Computed values

Task: estimate the MVS result for TiW2 (001) (I4/mmm, #139) (9.5 Å thick layer).
Answer: electronic density of states near the Fermi level (within about 0.2 eV) 1.349 states/eV per atom

Task: estimate the r²SCAN result for a neutral Ga-on-Zr antisite in ZrGaSe (P4/nmm) (24-atom cell, from the pure elements).
Answer: formation enthalpy 3.50 eV